PBEsol predicts that SrCoAl4 (space group Pmma) has a bulk modulus of 67 GPa. r2SCAN+U gives LiCuO₂ (space group C2/m) a density of 4.59 g/cm³ and an energy above competing phases of 17 meV/atom. r2SCAN gives HfZrO4 (space group P21/c) a volume of 11.2 Å³ per atom. band alignment in G0W0 (on r2SCAN's bands) gives the Ra₂Ba₂O(O₂)₃ (401) surface (space group Pmma) an ionisation energy by G0W0 at the most stable face of 4.75 eV and an electron affinity by G0W0 of 0.00 eV. r2SCAN gives Co4IrPt4 (space group Cmmm) a largest atomic moment of 2.28 μB, a magnetisation of 1.04 T, a size of the spin polarisation at Fermi level of 46 % and a lead of parallel spins over the best other order of 10 meV per magnetic atom. r2SCAN predicts that YMn₄Al₈ (space group I4/mmm) has a largest atomic moment of 2.74 μB, a magnetisation of 0.00 T, a size of the spin polarisation at Fermi level of 0.00 % and a lead of parallel spins over the best other order of -20 meV per magnetic atom. r2SCAN+rVV10 predicts that Zn₄Be₃H₄Te₅ (space group P4̄) has a formation energy of -0.32 eV per atom. HSE06 gives LuHO (lutetium oxyhydride) (space group F4̄3m) a calculated least direct gap of 5.61 eV and a calculated band gap with spin-orbit coupling of 5.03 eV. r2SCAN predicts that KBaScPoO₆ (space group F4̄3m) has a magnetic moment of 0.00 μB per atom. r2SCAN+rVV10 gives Mg₁₂SbTe₁₀I (space group Pmm2) a density of 3.78 g/cm³, an energy above competing phases of 18 meV/atom and a cohesive energy of 3.10 eV/atom. r2SCAN predicts that FeGe₁₆Si₆O₄₄(PO₄) (space group P1) (remark: the magnetic order is undecided) has a largest atomic moment of 3.72 μB. RPBE gives Ni₅Zn₃GaAs (space group Cm) (remark: relaxed again to a volume 9% larger than its try's) an adsorption energy of H by RPBE of -0.30 eV.